First-principles data

When Ti2AuAl (space group P4/mmm) is calculated with r²SCAN, the electrons per atom (filled shells, Ti 3d) is 2.9, the band centre from the Fermi level (filled shells, Ti 3d) is -1.61 eV, the electrons per atom (filled shells, Au 5d) is 9.5, the band centre from the Fermi level (filled shells, Au 5d) is -5.51 eV, the electrons per atom (filled shells, Al 3p) is 2.6 and the band centre from the Fermi level (filled shells, Al 3p) is -3.07 eV.
We ran r²SCAN on NiPd3Cu6 (space group P21/m) and found that its electrons per atom (filled shells, Ni 3d) is 9.0, its band centre from the Fermi level (filled shells, Ni 3d) is -1.21 eV, its electrons per atom (filled shells, Pd 4d) is 9.5, its band centre from the Fermi level (filled shells, Pd 4d) is -2.78 eV, its electrons per atom (filled shells, Cu 3d) is 9.8 and its band centre from the Fermi level (filled shells, Cu 3d) is -2.45 eV.